{"formula": "Ba3Sr3BiSb2Cl3", "sg": "Cm", "xc": "GGA-PBEsol", "calculated band gap [eV]": 0.79}
{"formula": "titanium palladium nitride Ti2PdN", "sg": "R-3m", "case": "neutral V_Pd, 28-atom cell, from the pure elements", "xc": "SevenNet-0 (machine-learned potential)", "defect formation energy [eV]": 1.81}
{"formula": "RuAg2Zn5 intermetallic", "sg": "C2/m", "case": "Ga_Zn (next to 4 Ru and 8 Zn), 1 in 20", "xc": "vdW-DF-cx", "remark": "doubtful: it includes the strain energy of another functional's geometry", "substitution energy [eV]": 0.02}
{"formula": "scandium zirconium tantalum oxide ScZrTaO6", "sg": "P42nm", "case": "(1 0 0) surface, 7.2 Å film", "xc": "TM", "remark": "doubtful: it includes the strain energy of another functional's geometry", "surface energy [J/m2]": 1.38}